Task: estimate the RPA@r2SCAN result for orthorhombic PtAuB2 in F222 (remark: doubtful: the cell and its end members may not have kept one structure).
Answer: energy of mixing from PtB and AuB in the I4/mmm structure 71.56 meV/atom